First-principles data

r²SCAN predicts that Rb₂MnFe(CN)₆ [R-3m, #166] has a net magnetization of 0.00 μB/atom.
r2SCAN+U predicts that Fe₁₁TiO₁₆ [Pnnm, #58] has a net magnetization of 0.36 μB/atom.
r2SCAN+U gives Pu₇O₁₂ [R-3, #148] a net magnetization of 1.68 μB/atom.
r²SCAN predicts that Na2Mn2S3 [C2/c] has a net magnetization of 0.00 μB/atom.
r²SCAN gives Y₂ZnSn [P2₁/m, #11] a net magnetization of 0.15 μB/atom.
r2SCAN+U gives Li2Mn3TeO8 [C2/c] a net magnetization of 0.00 μB/atom.
r²SCAN predicts that YTi₂Ga₄ [I4/mmm, #139] has a net magnetization of 0.00 μB/atom.
r²SCAN predicts that Mn₄TiS₈ [R-3m, #166] has a net magnetization of 0.46 μB/atom.